Within r2SCAN, Cd5Zn2Se3Te4 (R3m, #160) (shear strain of +3.38% between the [1-100] and [11-20] directions) is found to have a computed bandgap of 0.54 eV.
Ti3Br2Cl4 (P3m1, #156) was studied in HSEsol, where its computed bandgap equals 0.88 eV.
Within HSE06, Mg4NiRhPd2Sb4 (I222) is found to have a computed bandgap of 0.00 eV.
Within HSE06, HgCdSeTe (Pmn21) (on the lattice of HgZnSeTe) is found to have a computed bandgap of 0.71 eV.
Within optB88-vdW, ZrNi3Ge2Si2 (Pm, #6) (shear strain of +1.8% between the [010] and [100] directions) is found to have a computed bandgap of 0.00 eV.
Within HSE06, In3Ga4SbAs6 (Cm, #8) ((001) in-plane biaxial strain of +2%) is found to have a computed bandgap of 0.21 eV.
Within CAM-B3LYP, Ag2ZnCl4 (Fmm2, #42) is found to have a computed bandgap of 6.76 eV.
Within SCAN0, C10H8N6 (P21/c) is found to have a computed bandgap of 4.87 eV.